Computed values

formula; system; method; remark; XPS chemical shift of N 1s referenced to N bonded to 2 C and one Hf in TEMAHf vapor [eV]
α-cristobalite SiO2(101) with 4.9 single silanols per nm²; "N atom (in C9H23HfN3; bonded to 2 C and Hf) of the adsorbed product of the step O-Hf(NEtMe)3* + H → O-Hf(NEtMe)2(NMeCHMe)* + H2 (earlier: Hf(NEtMe)4 binds at O-H and loses NEtMe as HNEtMe), coverage 0.61 per nm²"; HSE06 ΔSCF on r²SCAN+rVV10 geometries; "not checked against measurements; the product may have lower forms"; -0.13